Q: What does PBEsol+DMFT at 600 K give for MnNbBr6 in R3, No. 146 (double counting: following, kelvin: 600)?
A: The magnetic-ion share of the DOS at whichever edge of that gap has the smaller share is 0.0 %.

Q: What does PBEsol+DMFT at 600 K give for ilmenite NiTiO3?
A: The magnetic-ion share of the DOS at whichever edge of that gap has the smaller share is 3 %.

Q: What does PBEsol+DMFT at 600 K give for TlCoCl3 in P63/mmc (double counting: following, kelvin: 600)?
A: The magnetic-ion share of the DOS at whichever edge of that gap has the smaller share is 89 %.

Q: What does PBEsol+DMFT at 600 K give for BaFeTeO6 in C2221, No. 20?
A: The magnetic-ion share of the DOS at whichever edge of that gap has the smaller share is 40 %.

Task: estimate the PBEsol+DMFT at 600 K result for ordered K0.5Na0.5NiO2 in C2/m, No. 12 (double counting: following, kelvin: 600).
Answer: magnetic-ion share of the DOS at whichever edge of that gap has the smaller share 48 %

Task: estimate the PBEsol+DMFT at 600 K result for Na2FeO3 in C2/m (double counting: following, kelvin: 600).
Answer: magnetic-ion share of the DOS at whichever edge of that gap has the smaller share 42 %

Task: estimate the PBEsol+DMFT at 600 K result for rock-salt NiO (double counting: following, kelvin: 600).
Answer: magnetic-ion share of the DOS at whichever edge of that gap has the smaller share 0.0 %

Task: estimate the PBEsol+DMFT at 600 K result for perovskite TmCrO3 (remark: 4f levels left out).
Answer: magnetic-ion share of the DOS at whichever edge of that gap has the smaller share 82 %

Task: estimate the PBEsol+DMFT at 600 K result for Rb3V2Br9 in P63/mmc, No. 194 (double counting: following, kelvin: 600).
Answer: magnetic-ion share of the DOS at whichever edge of that gap has the smaller share 79 %

Q: What does PBEsol+DMFT at 600 K give for SrAg2MnV2O8 in C2/c, No. 15?
A: The magnetic-ion share of the DOS at whichever edge of that gap has the smaller share is 0.0 %.

Q: What does PBEsol+DMFT at 600 K give for Ba2NiRuO6 in Fm-3m, No. 225 (double counting: following, kelvin: 600)?
A: The magnetic-ion share of the DOS at whichever edge of that gap has the smaller share is 0.0 %.

Task: estimate the PBEsol+DMFT at 600 K result for monoclinic BiMnO3 in C2/c, No. 15 (double counting: following, kelvin: 600).
Answer: magnetic-ion share of the DOS at whichever edge of that gap has the smaller share 63 %

Q: What does PBEsol+DMFT at 600 K give for YFeO2 in R-3m (double counting: following, kelvin: 600)?
A: The magnetic-ion share of the DOS at whichever edge of that gap has the smaller share is 74 %.

Task: estimate the PBEsol+DMFT at 600 K result for BiCoAsO6 in P312, No. 149 (double counting: following, kelvin: 600).
Answer: magnetic-ion share of the DOS at whichever edge of that gap has the smaller share 0.0 %

Task: estimate the PBEsol+DMFT at 600 K result for FeRuO4 in I41md, No. 109 (double counting: following, kelvin: 600).
Answer: magnetic-ion share of the DOS at whichever edge of that gap has the smaller share 0.0 %

Q: What does PBEsol+DMFT at 600 K give for Li4CoTiO6 in P2/m, No. 10 (double counting: following, kelvin: 600)?
A: The magnetic-ion share of the DOS at whichever edge of that gap has the smaller share is 72 %.

Q: What does PBEsol+DMFT at 600 K give for Ac2V2O3Te2 in I4/mmm, No. 139 (double counting: following, kelvin: 600)?
A: The magnetic-ion share of the DOS at whichever edge of that gap has the smaller share is 72 %.

Q: What does PBEsol+DMFT at 600 K give for Na2NiAlO4 in P-1 (double counting: following, kelvin: 600)?
A: The magnetic-ion share of the DOS at whichever edge of that gap has the smaller share is 46 %.

Q: What does PBEsol+DMFT at 600 K give for Mn5CrO8 in C2/m, No. 12?
A: The magnetic-ion share of the DOS at whichever edge of that gap has the smaller share is 48 %.

Task: estimate the PBEsol+DMFT at 600 K result for NiIrPS3 in P21, No. 4 (double counting: following, kelvin: 600).
Answer: magnetic-ion share of the DOS at whichever edge of that gap has the smaller share 0.0 %

Q: What does PBEsol+DMFT at 600 K give for Fe2Cl3 in Cm, No. 8 (double counting: following, kelvin: 600)?
A: The magnetic-ion share of the DOS at whichever edge of that gap has the smaller share is 0.0 %.

Q: What does PBEsol+DMFT at 600 K give for jacobsite (MnFe2O4)?
A: The magnetic-ion share of the DOS at whichever edge of that gap has the smaller share is 45 %.

Q: What does PBEsol+DMFT at 600 K give for Ba2MnSbO6 in I4/mmm, No. 139 (double counting: following, kelvin: 600)?
A: The magnetic-ion share of the DOS at whichever edge of that gap has the smaller share is 60 %.

Q: What does PBEsol+DMFT at 600 K give for calcite-type CrBO3?
A: The magnetic-ion share of the DOS at whichever edge of that gap has the smaller share is 84 %.